Calculations on the band of the rock of CH3 bonded to Al (mixed with the Al-C stretch of CH3 bonded to Al; 2 modes per cell) at the reacting site before the step Cl* + AlMe2* → AlMe2Cl (earlier: AlMe2Cl monomer dissociates at its bond to Cl) on clean Ir(111) (lateral cell size 1.0 nm²) with r2SCAN+rVV10 yield a portion of the band attributable to the stated motion of 76 %.

With transition-state theory on rev-vdW-DF2//r2SCAN+rVV10, we obtain for the reaction O-W(NtBu)2(NMe2)* + H2S → O-W(NtBu)2(SH)* + HNMe2 (co-reactant's ligand exchange; following O-H* + W(NtBu)2(NMe2)2 → O-W(NtBu)2(NMe2)* + HNMe2; the grafted W is bonded to one O of the surface) on α-cristobalite SiO2(101) with 4.9 single silanols per nm² (1.63 nm² cell) (remark: r2SCAN+rVV10 missed its lab check on barriers; a lower path may exist) a log10 of the pseudo-first-order rate constant (s⁻¹) for reaction of a free site with the gas at 1 Torr and 100 °C of -5.0, a log10 of the pseudo-first-order rate constant (s⁻¹) for reaction of a free site with the gas at 1 Torr and 200 °C of -3.4, a log10 of the pseudo-first-order rate constant (s⁻¹) for reaction of a free site with the gas at 1 Torr and 300 °C of -2.3, a log10 of the pseudo-first-order rate constant (s⁻¹) for reaction of a free site with the gas at 1 Torr and 400 °C of -1.5, a log10 of the rate constant (s⁻¹) for reaction from the adsorbed state at 100 °C of -0.6 and a log10 of the rate constant (s⁻¹) for reaction from the adsorbed state at 200 °C of 2.2.

With LAK on r2SCAN geometries, we obtain for GaN (P63mc) with Hf on 6.25% of the Ga sites (2.7×10²¹ cm⁻³) (periodic array of neutral dopants, at the undoped r2SCAN lattice, no spin-orbit coupling) (remark: the same calculation in HSE06 missed its lab check) a conductivity effective mass along c (pristine host, rigid-band model, same electron density) of 0.583 mₑ and an optical mass tensor component normal to c for undoped host bands rigidly filled to the same electron density of 0.649 mₑ.

With HSE06 at r2SCAN's lattice, we obtain for the Li_Ga-P_N associate in wurtzite GaN (charge state -2, C_3v symmetry) an average distance between the defect Li atom and 3 neighboring N atoms of 1.994 angstrom.

With r2SCAN+rVV10, we obtain for a surface N atom (bonded to 2 Si, and to Hf of the adsorbate; 0.2 Å below the adsorbate-free surface's top heavy atom; one of 3 alike) beside intact adsorbed HfCp(NMe2)3 on bare β-Si3N4(0001) (coverage 0.67 per nm²) (remark: the surface is metastable, as it has a lower form; partly dissociated, with a bond stretched by over 18%; at best metastable, as a reacted form is lower) a shortest N–Si bond of 1.70 angstrom, a maximum N–Si bond length of 1.76 angstrom and a d(N–Hf_ads) of 2.44 angstrom.

With optB88-vdW//rev-vdW-DF2, we obtain for the reaction Ti(CH3NCH2)(N(CH3)2)Cl2* → Ti(N(CH3)2)Cl2* + CH3NCH2* on Si/Ti-terminated Ti5Si3(0001) (remark: the same calculation in rev-vdW-DF2 missed its lab check; the program warned about an electronic state) a barrier height from the adsorbed reactant to the transition state of 0.10 eV.

Calculations on the elementary step HF* → F* + H* on the Al-terminated Al3Ti(110) surface bearing 15.0 pre-adsorbed F per nm² (simulation cell of 1.4 nm² in the surface plane) with rev-vdW-DF2 (remark: the layer has a lower arrangement that the search missed; the barrier may be too high, as the path starts above the reactants' lowest state; the surface itself rearranges; counts from the reactant's rearranged layer; the top may be too high, as its layer is in a higher form than the reactant's; may include a further rebuilding of the surface; a lower path, on which other bonds change too, may exist; the saddle is mainly another motion than the bond's breaking) yield a stretched F-H bond length in the TS geometry (bond breaking) of 1.01 angstrom, a magnitude of the TS imaginary frequency with the slab atoms held fixed of 101 1/cm, a net QTAIM charge on the adsorbate in the transition state of -0.26 e and a ZPE difference between transition state and initial state of -0.04 eV.

With RPBE//rev-vdW-DF2, we obtain for WOF4* → WOF3* + F* on I-precovered, Si-terminated tetragonal WSi2(112) (5.6 I/nm²) (simulation cell of 1.24 nm² in the surface plane) (remark: the layer has a lower arrangement that the search missed; the surface itself rearranges; the layer rearranges into a higher form than its reference, and a lower one may exist; may include a further rebuilding of the surface) a TS energy vs. gas-phase reactant of 1.97 eV.

With PBEsol ΔSCF on r2SCAN+rVV10 geometries, we obtain for a Ga atom (bonded to 3 C, and to 3 Co of the surface) of intact adsorbed GaEt3 on clean Co(0001) (adsorbate coverage of 1.19 per nm²) (remark: its lab check passed, but had no case like this; its calibration, in a metal, may not carry over; at best metastable, as a reacted form is lower) a Ga 2p3/2 BE (vs. E_F, one-point calibration to experiment) of 1115.59 eV.

With transition-state theory with Eckart tunneling on CCSD(T)//ωB97X-D3(BJ), we obtain for the gas-phase protolysis PtH2(MeCp)(CH3) + H2 → PtH3(MeCp) + CH4 (remark: the same calculation in ωB97M-V missed its lab check on rates; part of the path wasn't followed, so the barrier may be higher; its basis overbinds saddles with such heavy atoms, so the barrier is probably too low) a log₁₀ of the second-order rate constant (cm³ molecule⁻¹ s⁻¹) in the infinite-pressure limit at 100 °C of -38.4, a log₁₀ of the second-order rate constant (cm³ molecule⁻¹ s⁻¹) in the infinite-pressure limit at 200 °C of -32.8, a log₁₀ of the second-order rate constant (cm³ molecule⁻¹ s⁻¹) in the infinite-pressure limit at 300 °C of -29.1 and a log₁₀ of the second-order rate constant (cm³ molecule⁻¹ s⁻¹) in the infinite-pressure limit at 400 °C of -26.4.

With rev-vdW-DF2, we obtain for Al(CH3)Cl2* on Al/Cu-terminated η2-CuAl(001), Miller indices in the b < c < a setting a shortest Al-Cu distance (adsorbate Al, surface Cu) of 2.38 angstrom, a shortest bond between an Al atom of the adsorbate and an Al atom of the surface of 3.05 angstrom, a shortest Cl-Al distance (adsorbate Cl, surface Al) of 2.36 angstrom, a d(Al–C) in the adsorbate of 1.96 angstrom, a d(C–H) in the adsorbate of 1.10 angstrom and a d(Al–Cl) in the adsorbate of 2.35 angstrom.

Calculations on cadmium-doped wurtzite ZnS (50% of cation sites) (single-domain, fully relaxed Zn24Cd24S48 supercell, one special quasi-random structure) with LDA (remark: not checked against measurements) yield an elastic stiffness C11 of 110 GPa, an elastic stiffness C12 of 61 GPa, an elastic stiffness C13 of 51 GPa, an elastic stiffness C33 of 128 GPa and an elastic stiffness C44 of 22 GPa.

Calculations on the Ga_Si-O_C associate in 4H-SiC (most stable configuration of each charge state) with r2SCAN (remark: not checked against measurements) yield an algebraically smallest eigenvalue of P_ij, the elastic dipole tensor, in the 0 charge state (positive if the crystal expands) of 3.2 eV, a middle principal value of the elastic dipole tensor P_ij at q = 0 (positive = expands the crystal) of 4.1 eV and a largest eigenvalue of the defect force-dipole tensor at charge 0 (positive when the defect expands the lattice) of 14.2 eV.

With r2SCAN ΔSCF, we obtain for an O atom (neighbours Ga at 1.93 Å (which has 4 O), Zn at 1.97 Å (3 O), Zn at 1.99 Å (4 O), Zn at 2.05 Å (4 O); 2.57 Å from the defect) at an O vacancy holding one H (charge +1; as H on metal; the missing O was bonded to 2 In and 2 Zn; nearest metals Zn at 1.7 Å, In at 2.2 Å, In at 2.5 Å, Zn at 2.7 Å and Ga at 3.2 Å) in amorphous InGaZnO_x (In/Ga/Zn molar ratio 1/1/2) (remark: not checked against measurements; a learned potential made the glass; without the cell's charged background, about 0.2 eV higher per unit of positive charge) an O 1s core-level binding energy shift relative to the O average in the defect-free film of 0.97 eV.

Calculations on the reaction Ru(EtCp)2* → Ru(EtCp)* + (EtCp)* on Ru(10-15) precovered with 1.2 (EtCp) per nm² (simulation cell of 1.69 nm² in the surface plane) with rev-vdW-DF2 (remark: this method missed its lab check on clean surfaces' barriers; an adsorbate's ring lies on the surface, and has nearly left its metal; an adsorbed state may be short-lived; the barrier may be far too high, as the path may not begin at the reactant's lowest pose) yield a barrier height from the adsorbed reactant to the transition state of 0.38 eV.

With r2SCAN, we obtain for niobium interstitial migration in tetragonal W2N (I4_1/amd) a Q_B(Nb, TS) from Bader charge analysis of 0.85 e, a local magnetic moment on Nb in the transition state of 0 Bohr magnetons, a relaxation volume at the saddle point of 27.6 Å^3, a closest Nb-N contact in the saddle-point configuration of 2.15 angstrom and a closest Nb-W contact in the saddle-point configuration of 2.26 angstrom.

Calculations on transition state 2 for Si-N bond breaking in the silicon nitride model cluster Si(NH2)3-NH2 by H3O⁺ in aqueous acid (4 further explicit waters, etchant at 1 mol/L, associative path; at this point: H transfer) with ωB97M-V/SMD//B3LYP-D4 yield a Si-N WBO (bond to leaving group) of 0.82, an IAO net charge q(Si) of the central atom of 1.73 e and an IAO charge q(N) of the leaving atom of -1.04 e.

With PBEsol on HSE06 geometries, we obtain for Ga on Zr's site next to a vacancy of O in monoclinic ZrO2 (P21/c) (charge 0, spin 1/2, on the O site with 3 Zr at a mean 2.09 Å, about C1 symmetry, nucleus: Zr with 7 O at 2.06 to 2.29 Å, 3.4 Å from the atom with the most spin) (remark: hardly checked against measurements for such a metal; this charge is never the stable one; much of the isotropic part may be the PAW potential's error; the isotropic part is numerically unsure by about 3 MHz; the orbital term is left out, and may be large; the isotropic part lacks core polarization) an isotropic ⁹¹Zr HFCC of -10.2 MHz.

With r2SCAN, we obtain for an O atom (bonded to 1 In and 3 Zn; 2.95 Å from the defect) at interstitial H (charge +1; as a hydroxyl; nearest metals Zn at 2.5 Å, Zn at 2.5 Å, Zn at 2.7 Å, Zn at 2.7 Å and In at 2.8 Å) in amorphous In-Zn oxide (In:Zn = 1:2) (remark: such values missed their lab check; a learned potential made the glass; the sign means little, as η is near 1) a nuclear quadrupole coupling constant C_Q of ¹⁷O of 1.31 MHz and an EFG tensor asymmetry of 0.93.

Calculations on the band of the wag of CH2 bonded to C and N (mixed with the umbrella of CH3 bonded to C; one mode per cell) at the reacting site after the step Ge-H* + Hf(NEtMe)4 → Ge-NEtMe* + HfH(NEtMe)3 on 2×1-reconstructed (100) face of germanium with one hydrogen atom chemisorbed on every dimer atom (lateral cell size 1.3 nm²) with PBEsol (remark: not checked against measurements; the product may have lower forms; rough, from few k-points) yield an in-plane IR intensity per cell (x + y) of 3.4 km/mol.

Calculations on Mg segregant at the Ta-terminated Mo(110)/WC-type TaN(0001) coincidence interface (one solute atom per 1.05 nm², with TaN strained 1.4% and -0.7% to fit a 15:14 surface-cell match at 0.4° rotation) with PBEsol (remark: the same calculation in r2SCAN missed its lab check; an idealized interface, with no sites tried inside the TaN) yield a free-surface minus interface segregation energy per solute atom (Rice-Wang, negative = embrittling), with the solute on the TaN fracture surface of -1.51 eV.

With ωB97M-V/SMD//B3LYP-D4, we obtain for HOCl + Ge(OH)3(GeH3) → HCl + Ge(OH)3(OGeH3) (in water) (in pure water, 1 M undissociated molecules, continuum solvation only) (remark: checked against only a few measurements) a ΔG at 25 °C of -279.2 kJ mol⁻¹ and an electronic energy difference ΔE_el (products minus reactants) of -283.5 kJ mol⁻¹.

With LAK on r2SCAN geometries, we obtain for an O atom (neighbours Ga at 1.92 Å (which has 6 O), Ga at 1.97 Å (5 O), In at 2.06 Å (5 O); 2.52 Å from the defect) at an O vacancy (charge 0; the missing O was bonded to 2 In and 1 Ga; nearest metals Ga at 1.5 Å, In at 1.9 Å, In at 2.4 Å, In at 3.2 Å and Ga at 3.3 Å) in amorphous In-Ga oxide (In:Ga = 2:1) (remark: such values missed their lab check; a learned potential made the glass) a nuclear quadrupole coupling constant C_Q of ¹⁷O of 3.85 MHz and an EFG tensor asymmetry of 0.40.

Calculations on the aqueous-phase conversion of [ScCl2(H2O)5]⁺ to [ScCl2(OH)(H2O)3] with release of H2O and H⁺ with ωB97M-V/SMD//B3LYP-D4 with 12 explicit outer waters plus a DLPNO-CCSD(T) correction found without them (remark: the same calculation in ωB97M-V/SMD missed its lab check; the method's mean absolute error on like measurements is 1.9 log units; a species may have a lower form) yield a negative base-10 logarithm of the acid dissociation constant at 25 °C of 6.3.